Task: estimate the DFT-r2SCAN result for a random alloy of Al0.933Mn0.067As (F-43m).
Answer: average volume per atom 22.9 Å^3/atom

Task: estimate the DFT-r2SCAN result for a random solid solution of Y0.9In0.1TaO4 (P2/c).
Answer: average volume per atom 12.3 Å^3/atom